Task: estimate the r2SCAN+rVV10 result for Co4Ti3Fe (space group Im-3m).
Answer: calculated bandgap energy 0.00 eV

Task: estimate the r2SCAN meta-GGA result for Rb2AcLaSe4 (space group P2/m, monoclinic).
Answer: formation energy per atom -2.10 eV per atom

Q: What does r2SCAN meta-GGA give for Y3AuAl3Si2 (space group P-62m, hexagonal)?
A: The ab-plane electron-phonon resistivity at 300 K is 67.56 uOhm cm, the phonon-limited electrical resistivity ρ_c at 300 K is 155.4 uOhm cm, the electron-phonon mass enhancement parameter λ is 1.085 and the electron mean free path λ (300 K) is 3.052 nm.

Q: What does r2SCAN meta-GGA give for In2Ga3As4P (space group I-4m2)?
A: The formation energy per atom is -0.41 eV per atom.

Q: What does HSE06 hybrid DFT give for LaTeF (space group R-3m, rhombohedral)?
A: The calculated bandgap energy is 1.61 eV.

Task: estimate the GGA-PBEsol result for ordered Al0.25In0.75P (space group P-43m, cubic) (remark: doubtful).
Answer: average electronic part of the relative permittivity 10.29 and mean long-wavelength refractive index 3.208

Q: What does GGA-PBEsol give for A15 Nb3Te?
A: The bulk elastic modulus is 186 GPa.

Q: What does GGA-PBEsol give for ZnTaVO6 (space group P1, triclinic) (remark: without LO-TO splitting)?
A: The highest optical phonon frequency at Γ is 973 1/cm.